## Sc2PdZn5 [P21/m], neutral Zn vacancy (10-fold site), 32-atom cell
PBEsol results
average DOS within approximately ±0.4 eV of the Fermi level: 0.542 states/eV per atom

## NiCuTe [F-43m]
PBEsol results
E_form: -0.09 eV/atom

## trigonal SrMn2F6 [P-31m, trigonal], (10-11)-oriented surface, d_slab = 7.0 Å
PBEsol+DMFT results
computed energy band gap: 6.33 eV

## TaW3GeSi7 [P4mm], Nb substituting for W (next to 10 Si), 8.33% Nb
BEEF-vdW results
average DOS within approximately ±0.4 eV of the Fermi level: 0.235 states/eV per atom